formula; symmetry; method; shear modulus [GPa]; Young's modulus [GPa]
Al6IrRh; P-6m2; r²SCAN; 67; 176
TiP-type HfP; P6_3/mmc; r²SCAN; 90; 227
GaCu3; I4/mmm; PBEsol; 43; 119
CmVO4; I4_1/amd; r2SCAN+U; 45; 120
Hf5B2CTe2; R-3m; r²SCAN; 90; 224
IrBeSbSe2; Pca2_1; r2SCAN+rVV10; 73; 182
AlCa4LiAs4; P2_1; r²SCAN; 31; 77
SrLaNiH5; P21/m; r²SCAN; 33; 84
Hf4Si3AsTe4; P-42m; r²SCAN; 31; 74
Al2Ga2OsRu; P4mm; r²SCAN; 137; 332
Ni2BaGe; P6_3/mmc; r²SCAN; 29; 76
BiMgNa3Se; Cc; r2SCAN+rVV10; 16; 40
Ta2PaB3O12; C2/c; r²SCAN; 96; 241
α-NiS; P6_3/mmc; r²SCAN; 51; 133
Rb2Te2; Pbam; r2SCAN+rVV10; 11; 27
Dy4VMn3B16; Pm; r²SCAN; 204; 456